DFT results

[GGA-PBEsol] RbScTe2 [R-3m], +0.5% uniaxial strain along [1-100]: volume per atom = 32.9 A^3/atom
[G0W0+BSE] SrMgS₂O₈ [R3̄]: binding energy E_b of the lowest-energy direct exciton = 1.241 eV, spectral position of the lowest-energy bright exciton = 8.577 eV, RI at 589 nm (incl. excitons) = 1.648